Σ3 (112)[1-10] symmetric tilt grain boundary in CsCl-type IrAl | r²SCAN + Landauer transport (remark: this method missed its lab check on pure metals' clean boundaries; may not be converged) | RA 2.77 fΩ m² | 1 − T̄ (T̄ = mean electron transmission probability) 46.4 % | area-normalised Landauer conductance, G/A 0.1672 ×10¹⁵ S/m²
Al-doped HfO2/SiO2/Si(001), Al atom (bonded to 4 O at 1.70 to 1.85 Å; 0.6 Å into the amorphous HfO2 from the SiO2/HfO2 interface nearest the channel's upper face) in a stack | r²SCAN ΔSCF on HSE06 geometries (remark: atoms' shifts narrowly missed their lab check; one small model of the interface) | Al 2p core-electron binding energy (CEBE) from the Si VBM, anchored to one measured line 75.50 eV
amorphous InGaZnO4 with 6.9 OH per nm², surface Ga atom (bonded to 4 O, and to N of the adsorbate; 0.9 Å below the adsorbate-free surface's top heavy atom) beside intact adsorbed SiH(NMe2)3, coverage 0.86 per nm² | PBEsol ΔSCF on r²SCAN+rVV10 geometries (remark: its lab check passed, but had no case like this; one small patch, and a learned potential made the glass; the surface is metastable, as it has a lower form; its calibration, in a metal, may not carry over; at best metastable, as a reacted form is lower) | Ga 2p3/2 XPS peak position on a binding-energy scale zeroed at the adsorbate-free surface's vacuum level and calibrated with one measured line 1121.69 eV
surface reaction Al(C2H5)3* + TiCl4* → Al(C2H5)3Cl* + TiCl3* on the Al-terminated γ-TiAl(110) surface | RPBE//rev-vdW-DF2 (remark: this method puts whole depositions too far uphill; may include the slab's own magnetism) | reaction energy at infinite separation of the adsorbed species -0.02 eV
N in place of O at the 180° domain wall on (100) in polar orthorhombic (Pca21) HfO2, with the tetragonal pattern kept and the polar layers in register, charge -1, defect at (0.25, 0.25, 0.25) of the non-polar parent's cell, 4-fold O site, one defect per 51 Å² of wall, wall moving with oxygen staying in its cation tetrahedron | PBEsol on r²SCAN+rVV10 geometries (remark: not checked against measurements; the fixed cell favours places midway through a step; depends on the cell's width; uncorrected for its images' field, which can attract the wall) | barrier to the wall stepping through the defect in the more favorable direction 0.363 eV | barrier to the wall stepping through the defect in the less favourable direction 0.373 eV | overall barrier to wall passage through the defect, lower-barrier direction 0.410 eV | overall migration barrier of the domain wall past the defect in the harder direction 0.452 eV
orthorhombic molybdenum mononitride [Pnma], silver at an interstitial site | optB86b-vdW on r²SCAN geometries (remark: not checked against measurements; the perfect host can distort, which makes this less sure; it pushes an atom of N off its site) | Ag defect formation energy (reference: elemental bulk Ag) 9.38 eV
cubic tantalum [Im-3m], Ta-site Bi impurity at the edge dislocation (b = 1/2⟨111⟩), slip vector 1/2⟨111⟩ on (110), line sense along ⟨112⟩, one defect per 8.0 Å of dislocation length | DFT (PBEsol) (remark: the same calculation in r2SCAN missed its lab check) | defect–dislocation interaction energy, with attraction counted as positive 0.51 eV
wurtzite AlN with Si on 6.25% of the cation sites and compensating vacancies on 2.08% of the cation sites, (0001) film at +2% biaxial strain, one quasi-random Al44Si3N48 cell, single domain | DFT-LDA (remark: not checked against measurements) | e33 2.09 C/m2 | e31 -0.55 C/m2 | e15 -0.24 C/m2 | e31,f piezoelectric coefficient of a substrate-clamped film -1.30 C/m2
gas-phase reaction CrO2(OiPr)2 → CrO2(OH)(OiPr) + propene | transition-state theory on ωB97M(2)//PBE0-D3(BJ) (remark: not checked against measurements) | log10 of the high-pressure-limit rate constant in s⁻¹ at 200 °C -11.0 | log10 of the high-pressure-limit rate constant in s⁻¹ at 300 °C -6.6 | log10 of the high-pressure-limit rate constant in s⁻¹ at 400 °C -3.6
H impurity at a coherent Rh(111)–Ru(0001) interface, Γ = 1/0.75 atoms/nm², 1:1 interface supercell, twisted by 0°, Ru lattice strained -0.6% and -0.6% | RPBE (remark: not checked against measurements; an idealized interface, with no sites tried inside the Ru) | ΔE_seg for the lowest-energy segregation site, bulk Rh interstitial reference (negative = attractive) -0.04 eV
gas-phase reaction [AlEtCl2]2 → 2 AlEtCl2 | a collision-limit estimate on CCSD(T)//PBE0-D3(BJ) (remark: not checked against measurements) | maximum possible log10 k∞ at 200 °C, k∞ in s⁻¹ 5.8 | maximum possible log10 k∞ at 300 °C, k∞ in s⁻¹ 8.3 | maximum possible log10 k∞ at 400 °C, k∞ in s⁻¹ 10.0
α-In2Se3-type monolayer of In2Se3 in its polar form, the polar form is taken with its fourfold metal below and sixfold above, in an applied vertical field D/ε0, positive upward, atoms held fixed | DFT-LDA (remark: not checked against measurements) | calculated E_g (E_ext = 2 V/nm) 0.687 eV